Computed values

According to DFT (r2SCAN), monoclinic Hf7 N11 Sc1 Ti1 (Cm) has a bulk modulus B_0 of 236 GPa.
At the r²SCAN+U level, Rb7Mo3O13 (P-1) shows a bulk modulus B_0 of 22 GPa.
At the DFT (r2SCAN) level, tetragonal Al1 Fe4 Si3 (P4/mmm) shows a bulk modulus B_0 of 260 GPa.
At the r²SCAN+rVV10 level, rhombohedral Cd3 Hg1 Te8 (R-3) shows a bulk modulus B_0 of 46 GPa.
According to DFT (r2SCAN), monoclinic Ca1 Ga1 Hf1 La1 O6 (Pc) has a bulk modulus B_0 of 180 GPa.
According to DFT (r2SCAN), orthorhombic O9 Sr1 V3 (C222_1) has a bulk modulus B_0 of 29 GPa.
At the r²SCAN+rVV10 level, Ba2PdH4 (P1) shows a bulk modulus B_0 of 37 GPa.
According to r²SCAN+rVV10, In3SbAs2 (Cmc21) has a bulk modulus B_0 of 55 GPa.
At the r²SCAN+rVV10 level, ZnSbAsO6 (P42nm) shows a bulk modulus B_0 of 213 GPa.
According to DFT (r2SCAN), orthorhombic Al1 Fe1 N2 (Pna2_1) has a bulk modulus B_0 of 194 GPa.
According to DFT (r2SCAN), hexagonal Nd3 Pt3 Y4 (P6_3mc) has a bulk modulus B_0 of 58 GPa.
According to DFT (LDA), tetragonal Al2 Ge1 Ti1 (I-4m2) has a bulk modulus B_0 of 119 GPa.
According to r²SCAN+rVV10, orthorhombic Al5 As1 P4 (Cmc2_1) has a bulk modulus B_0 of 89 GPa.
At the r²SCAN+D4 level, Y8C3 (R-3m) shows a bulk modulus B_0 of 56 GPa.
At the DFT (r2SCAN) level, rhombohedral S21 V11 (R-3) shows a bulk modulus B_0 of 37 GPa.
At the DFT (r2SCAN) level, cubic calcium plumbate (Ca2PbO4) (Fd-3m) shows a bulk modulus B_0 of 113 GPa.
At the r²SCAN+rVV10 level, NbGa2Al (I-4m2) shows a bulk modulus B_0 of 142 GPa.
According to DFT (r2SCAN), orthorhombic Ca1 Si2 Y1 (Amm2) has a bulk modulus B_0 of 74 GPa.
At the DFT (r2SCAN) level, trigonal Pb1 Pt8 (P-31m) shows a bulk modulus B_0 of 235 GPa.
At the DFT (r2SCAN) level, tetragonal Al10 Ga4 O32 Sr12 Te1 (I-4) shows a bulk modulus B_0 of 93 GPa.
At the DFT (PBEsol) level, tetragonal Ba2 Ge1 Hf1 O3 Zn1 (P4/nmm) shows a bulk modulus B_0 of 96 GPa.
At the r²SCAN+rVV10 level, Al2GeTe2 (P-3m1) shows a bulk modulus B_0 of 29 GPa.
According to r²SCAN+rVV10, orthorhombic Ag1 I3 Li2 (Cmc2_1) has a bulk modulus B_0 of 20 GPa.
At the DFT (r2SCAN) level, tetragonal C2 Ta1 Ti1 (P4/mmm) shows a bulk modulus B_0 of 305 GPa.